Calculated properties

DFT-PBEsol predicts that Pb6Sn2TeS3Se4 (space group Cm) has a ΔH_mix relative to Pb3SnS2Se2 (R-3m) and Pb3SnTe2Se2 (R-3m) of 9.01 meV per atom.
DFT-r2SCAN gives Na2PdS2 (space group Cmc2_1) a lattice constant a of 3.553 Å, a lattice constant b of 10.33 Å and a c-axis length of 10.87 Å.
HISS predicts that substitutional Pd on the Nb site (Pd_Nb) in WC-type niobium nitride (on 1 of 18 sublattice sites) has a density of states N(E) averaged over approximately EF ± 0.4 eV of 0.083 states/eV per atom.
r²SCAN+rVV10 gives Sr2Mn2SnO8(1 1 0) surface (space group C2/m) (thickness t = 5.2 Å) an E_vac − E_CBM of 3.3 eV.
vdW-DF-cx predicts that Be2GeSiAs2P2 (space group P1) (remark: doubtful: it includes the strain energy of another functional's geometry) has a ΔH_mix relative to Be2GeSiP4 (I-4) and Be2GeSiAs4 (I-4) of 3.430 meV per atom.
rVV10 predicts that a 2D sheet of Hf2VS3Se3 (space group Cm) (number of layers: 1) has a density of states N(E) averaged over approximately EF ± 0.2 eV of 0.516 states/eV per atom, a DOS spin polarization near EF of 88.58 % and a maximum site-projected spin moment of 1.129 μB.
MACE-MPA-0 (machine-learned potential) gives a neutral Sb monovacancy (V_Sb) (site 2 of 3) in Ga2Al6As5Sb3 (space group Cm) (48-atom supercell, elemental reference states) an E_f of 2.0 eV.
DFT (LDA) predicts that a (010) film of RuCuO4 (about 9 Å thick ({100} on the underlying tetragonal axes), with Se for the outermost O) has a theoretical E_gap of 0.0 eV.
DFT-PBEsol predicts that substitutional La on the Sr site (La_Sr) in Sr2RuAlO6 (space group Fm-3m) (on 1 of 8 sublattice sites) (remark: not the ground state; doubtful: the moment doesn't fit the electron count, so bands are partly filled on this k-mesh) has a density of states N(E) averaged over approximately EF ± 0.4 eV of 0.288 states/eV per atom, a DOS spin polarization near EF of -13.58 %, a total magnetization of the cell of 10.49 μB and a maximum site-projected spin moment of 1.637 μB.
DFT-PBEsol gives Pt3Ag (space group P-6m2) a density of states N(E) averaged over approximately EF ± 0.4 eV of 1.136 states/eV per atom.
MACE-MPA-0 (machine-learned potential) gives Mg3Pd2In(1 1 0) surface (space group P4/mmm) (thickness t = 4.4 Å) a surface energy γ of 0.8 J m-2.
MS1 gives CaLa5Au6(0 0 1) surface (space group Immm) (thickness t = 15.7 Å) (remark: doubtful: it includes the strain energy of another functional's geometry) a surface energy γ of 0.7 J m-2.
vdW-DF2 predicts that a neutral H interstitial in LaCoNi (space group P-6m2) (24-atom cell, from the pure elements) (remark: doubtful: it includes the strain energy of another functional's geometry) has an E_f of 0.1 eV.
DFT-r2SCAN gives V2Rh3(0 1 0) surface (space group Immm) (thickness t = 7.1 Å) a density of states N(E) averaged over approximately EF ± 0.2 eV of 1.074 states/eV per atom.
WC gives SnHg3Se4(1 0 0) surface (space group I-42m) (thickness t = 9.4 Å) an electron work function of 4.1 eV.
DFT-HSE06 predicts that Hf6In5Sb(0 1 0) surface (space group Cmmm) (thickness t = 6.6 Å) (remark: doubtful: it includes the strain energy of another functional's geometry) has a surface energy γ of 1.4 J m-2.
DFT-r2SCAN gives Cr2Rh3 (space group I4/mmm) a lattice constant a of 2.650 Å and a c-axis length of 18.27 Å.
MACE-MPA-0+D3(BJ) (machine-learned potential) predicts that barium zincate(0 1 0) surface (space group Pna2_1) (thickness t = 7.3 Å) has a surface energy γ of 0.7 J m-2.
HISS gives a sheet of In5GaTeSe5 (space group Cm) (1 layer) a conduction-band effective mass of 0.19 mₑ.
DFT-PBEsol predicts that ErCuAl(10-10) surface (space group P-62m) (thickness t = 6.0 Å) has a density of states N(E) averaged over approximately EF ± 0.2 eV of 2.806 states/eV per atom, a DOS spin polarization near EF of -76.85 % and a maximum site-projected spin moment of 2.515 μB.
DFT-PBEsol gives a neutral Sc vacancy (site 2 of 2) in Y3Sc4N7 (space group R-3m) (42-atom cell) (remark: doubtful: it relaxed to a cell whose proportions differ from the given one's by over 8%) a total magnetization of the cell of 0.882 μB and a maximum site-projected spin moment of 0.122 μB.
SevenNet-0 (machine-learned potential) predicts that FeCu2Al4 (space group R-3m) has a V/N of 14 Å³ per atom.
r²SCAN+D3(BJ) gives a 2D sheet of Sn3S5Se (space group P31m) (number of layers: 1) (remark: doubtful) an E_vac − E_CBM of 5.1 eV.
HSEsol gives the (11-20) surface of In3Ga2PSb4 (space group R3m) (6.6 Å film) (remark: doubtful: this k-mesh is coarse for a metal) an E_vac − E_CBM of 4.4 eV.